DFT results

Calculations on β-Na2CuP2O7 (at 300 K) with r2SCAN meta-GGA yield a cubic forces at classical thermal displacements percent of harmonic of 14, a four phonon percent of heat carrying phonons scattering of 24 and a tunnelling percent of conductivity of 25.
With r2SCAN meta-GGA, we obtain for apatite-type Ba5Os3O15Cl (remark: without LO-TO splitting) a highest zone-center phonon frequency of 937 cm-1.
Calculations on monoclinic Ag2Al2Te3S (C2) with r2SCAN+rVV10 and r2SCAN yield a mean longitudinal polar phonon of 31 meV.
Calculations on orthorhombic NaGe2N3 (Cmc2_1) with r2SCAN meta-GGA yield an elastic constant (C44) of 102 GPa, an elastic constant (C55) of 68.6 GPa and an elastic constant (C66) of 65.6 GPa.